{"compound": "Pca2₁ ZrO2 with 18.8% Yb on cation sites, compensated by vacancies on 4.69% of O sites", "system": "cell and ions relaxed to zero stress, single Zr26Yb6O61 SQS cell, single-domain state, 1 along the long axis, 3 along P measured from the fluorite phase", "method": "HSE06", "remark": "not checked against measurements; the polar phase is strongly distorted; functionals disagree widely", "piezoelectric stress coefficient e33 [C m⁻²]": 0.31}
{"compound": "rupture of the Si–N linkage of Si(NH2)3–NHSi(OH)3 (a molecular model of silicon nitride) by HF and H3O⁺ acting together in water", "system": "explicit solvation by 3 extra waters, 1 molar etchant in preassociated form, associative channel", "method": "r2SCAN-D4/SMD//B3LYP-D4", "remark": "this method missed its lab check; in ωB97M-V/SMD it lies below a neighboring minimum, so is no barrier from that side", "G(TS3, H transfer) − G(isolated reactants) at 25 °C [kJ/mol]": -90.0, "ΔG_TS4 relative to the sum of the isolated reactants (H transfer, T = 25 °C) [kJ/mol]": -106.5, "Gibbs energy of the seventh transition state relative to the separated reactants (H transfer, 25 °C) [kJ/mol]": -147.7}